Calculated properties

ordered InAs0.25Sb0.75 in R3m / PET-OMAD-S (machine-learned potential) / formation energy: -0.09 eV per atom
YIn2Te2S2 in Cm, on the lattice of ScIn2Te2S2 / HISS / calculated E_gap: 0.00 eV
Sr2ZnPAs in P21/m / hybrid DFT (HSE06) / average distance between Zn and its 3 nearest neighbours: 2.451 Å
Lu2MnNi3Ge4 in C222 / PBEsol+DMFT / largest lasting magnetic moment of any d shell in the paramagnetic regime: 0.894 μB / instantaneous d-shell moment (maximum over sites): 2.157 μB / m*/m_band: 1.425
Nb2Pd3 in Immm, +3% uniaxial strain along [010] / WC / calculated E_gap: 0.00 eV
CsRbPtH2 in R3m / SevenNet-l3i5 (machine-learned potential) (remark: doubtful: it relaxed to a cell whose proportions differ from the given one's by over 8%) / B_0: 13 GPa
YZrO2 in P4/mmm / OFR2 / atomic volume: 12.6 Å³/atom
KSbO2 in C2/c / r²SCAN+rVV10 / calculated minimum direct band gap: 2.262 eV
TiIrGe in P-6m2, -1.5% uniaxial strain along [0001] / optB88-vdW / electronic density of states near the Fermi level (within about 0.2 eV): 0.655 states/eV per atom / ⟨v_F⟩: 4.350 10⁵ m/s / strain energy: 3.006 meV/atom / σ_uniaxial (tensile > 0): -4.855 GPa
Li3Cl2At in Imm2 / DD-r²SCANH / calculated E_gap: 5.80 eV
ordered Ga0.75Al0.25N in I-42m, -1.5% uniaxial strain along [001] / GFN1-xTB (tight binding) / atomic volume: 12.7 Å³/atom
HfZrCo2Zn in Imm2 / MACE-MPA-0 (machine-learned potential) / formation energy: -0.36 eV per atom
PdGa2 in Fm-3m / DFT (r2SCAN) / electronic density of states near the Fermi level (within about 0.2 eV): 0.349 states/eV per atom / ⟨v_F⟩: 11.65 10⁵ m/s
Sb2Se2Te in R-3m, -2% uniaxial strain along [11-20] / HSE06+D3(BJ) (remark: doubtful: the k-points may have missed a band edge, or a crossing of bands) / calculated E_gap: 0.47 eV
CaPb3Te2Br4 in Pm / DFT-LDA (remark: doubtful: it includes the strain energy of another functional's geometry) / mixing energy relative to Pb2TeBr2 and Ca2TeBr2 in the R-3m structure: -0.171 meV/atom
Sr2CuO2Br in R-3m / DFT (PBEsol) / shear modulus (VRH average): 19.47 GPa / isotropic Young's modulus in the Voigt–Reuss–Hill (VRH) scheme: 52.09 GPa / C11: 85.62 GPa / C12: 43.92 GPa / C13: 34.55 GPa
Mg4GeSe5 in I4/m / DFT (r2SCAN) (remark: doubtful: two programs disagree under PBEsol) / direction-averaged optical dielectric constant: 9.571 / zero-frequency electronic refractive index (directional average): 3.094
Sc5YN6 in Pmmm / DFT (r2SCAN) / orientationally averaged effective hole mass (harmonic average): 0.350 m_e / shear modulus (VRH average): 156.6 GPa / isotropic Young's modulus in the Voigt–Reuss–Hill (VRH) scheme: 373.6 GPa / ν_H: 0.193 / polycrystalline longitudinal sound velocity: 9.481 km/s
CdIn4P4Se in R3m / WC / CBM effective mass: 0.04 m_e
MgGaAlSeSTe2 in P1 / DFT (PBEsol) / formation energy: -0.70 eV per atom
Na2CaHfTe4 in P2/m, at 2 GPa / hybrid DFT (HSE06) (remark: without LO-TO splitting) / highest optical phonon frequency at Γ: 222 cm-1
Lu2BiAsO8 in C2, -2.4% biaxial strain in the (001) plane / DFT (PBEsol) / minimum optical phonon frequency ω_min at the Γ point (imaginary modes negative): 90.49 cm-1 / direction-averaged optical dielectric constant: 5.270 / zero-frequency electronic refractive index (directional average): 2.296
Ti4N3 in Cmmm / DFT (r2SCAN) / electronic density of states near the Fermi level (within about 0.2 eV): 0.500 states/eV per atom
Ti2Nb2Ru in R-3m / DFT-LDA (remark: doubtful: the cell and its end members may not have kept one structure) / mixing energy relative to Ti4Ru and Nb4Ru in the R-3m structure: 44.09 meV/atom